Calculated properties

(001)-oriented polar orthorhombic Hf0.5Zr0.5O2 (space group Pca2_1) between short-circuited (110)-oriented tungsten electrodes, 8 cation planes thick, ordered alloy, bcc W strained to fit the film, abrupt single-domain model, polarization counted from cubic fluorite
functional: LDA on r2SCAN+rVV10 geometries
remark: the same calculation in HSE06 missed its lab check
electron barrier height for polarization directed away from the interface: 1.33 eV
electron injection barrier at the electrode to which the polarization points: 1.56 eV
hole SBH at the interface on the tail side of the polarization vector: 2.67 eV
hole barrier Φh at the interface with positive bound polarization charge: 2.44 eV

wurtzite GaN (space group P63mc), F on N's site next to O on N's site, charge +1, atom: O with 4 Ga at 1.95 to 2.11 Å, part of the defect
functional: PBEsol ΔSCF on r2SCAN geometries
remark: such values missed their lab check
O 1s binding energy minus that of oxygen substituting for nitrogen in charge state +1: -0.47 eV

HI adsorbed on a β-Si3N4(0001) surface terminated with 6.0 NH2 nm⁻² and 6.0 NH nm⁻², coverage 0.67 per nm², intact
functional: r2SCAN+rVV10
remark: not checked against measurements; at best metastable, as a reacted form is lower in r2SCAN+rVV10
adsorbate binding energy Eb (more negative = stronger binding): -0.27 eV

ordered Hf0.5Zr0.5O2 (space group Pc), (C_O + Mg_Hf) complex, polar orthorhombic phase, Hf and Zr in alternate (001) planes, charge +2, on the O site with 2 Hf at 2.04 to 2.13 Å and 1 Zr at 2.17 Å
functional: DFT-r2SCAN
Bader charge on a single O atom at 4.1 Å from the defect centre: -1.35 e
Bader charge on a single O atom at 4.9 Å from the defect centre: -1.32 e
Bader charge on a single O atom at 5.1 Å from the defect centre: -1.33 e
Bader charge on a single O atom at 5.7 Å from the defect centre: -1.33 e

MeOH adsorbed on bare anatase TiO2(101), coverage 0.86 per nm², intact
functional: RPBE-D3//r2SCAN+rVV10
adsorbate binding energy Eb (more negative = stronger binding): -0.94 eV

gas-phase reaction Ru(EtCp)(dmpd) + NH3 → Ru(dmpd)(NH2) + EtCpH, dmpd: 2,4-dimethylpentadienyl
functional: CCSD(T)//PBE0-D3(BJ)
remark: not checked against measurements
ΔH(298 K) of reaction: 254.8 kJ mol⁻¹

surface reaction chain-C6(ads) → CCCC(ads) + C2(ads) on Mo(110), chain-C6: a chain of bare carbon atoms
functional: rev-vdW-DF2
remark: this method missed its lab check
barrier height from the adsorbed reactant to the transition state: 0.64 eV

Si (space group Fd-3m), Ge on Si's site at the extrinsic stacking fault on (111), charge 0, relative to its site in the bulk
functional: r2SCAN (VASP)
remark: not checked against measurements
E_seg (cubic stacking, 1.2 Å from the fault midplane): 0.006 eV
E_seg (hexagonal stacking, 2.0 Å from the fault midplane): -0.014 eV
E_seg (hexagonal stacking, 4.3 Å from the fault midplane): -0.014 eV
E_seg (cubic stacking, 5.1 Å from the fault midplane): 0.004 eV
E_seg (cubic stacking, 13.8 Å from the fault midplane): 0.000 eV

rock-salt lutetium monosulfide
functional: DFT-r2SCAN
remark: not checked against measurements
Lu-s fraction of the projected DOS at the Fermi energy: 3 %
Lu-p fraction of the projected DOS at the Fermi energy: 1 %
Lu-d fraction of the projected DOS at the Fermi energy: 80 %
S-s fraction of the projected DOS at the Fermi energy: 1 %
S-p fraction of the projected DOS at the Fermi energy: 9 %
S-d fraction of the projected DOS at the Fermi energy: 5 %

gaseous CF3CHO, 10 Pa in 100 Pa of N2
functional: unimolecular rate theory on ωB97M-V//PBE0-D3(BJ)
remark: this method missed its lab check on main-group rates; faster routes may be missing
upper bound on the total one-step unimolecular decomposition rate constant, as log10(k/s⁻¹), at 100 °C: -30.2
upper bound on the total one-step unimolecular decomposition rate constant, as log10(k/s⁻¹), at 200 °C: -20.2
upper bound on the total one-step unimolecular decomposition rate constant, as log10(k/s⁻¹), at 300 °C: -13.9
upper bound on the total one-step unimolecular decomposition rate constant, as log10(k/s⁻¹), at 400 °C: -9.6
temperature where the upper bound to the summed rate of one-step unimolecular decomposition pathways equals 0.01 s⁻¹: 720 °C

Mo + Ba system (two neutral atoms in free space), lowest electronic state found, spin-unrestricted
functional: scalar-relativistic Hartree-Fock
remark: unlike r2SCAN's
twice the total spin projection (2S_z) at 0.5 Å: 0.00
twice the total spin projection (2S_z) at 1.2 Å: 0.00
twice the total spin projection (2S_z) at 1.5 Å: 2
twice the total spin projection (2S_z) at 1.6 Å: 2
twice the total spin projection (2S_z) at 1.8 Å: 2
twice the total spin projection (2S_z) at 2 Å: 4

a-InGaZnO (In:Ga:Zn = 4:2:3), O atom (neighbours Ga at 1.93 Å (which has 5 O), Zn at 1.98 Å (4 O), In at 2.20 Å (6 O), In at 2.26 Å (5 O); 2.48 Å from the defect) at an O vacancy holding one H (charge +1; as H on metal; the missing O was bonded to 3 In and 1 Zn; nearest metals In at 2.1 Å, In at 2.3 Å, Zn at 2.3 Å, In at 2.4 Å and Zn at 3.2 Å)
functional: HSE06 ΔSCF on r2SCAN geometries
remark: not checked against measurements; a learned potential made the glass; without the cell's charged background, about 0.2 eV higher per unit of positive charge
XPS chemical shift ΔEb of the O 1s level relative to its mean in the defect-free film: -0.05 eV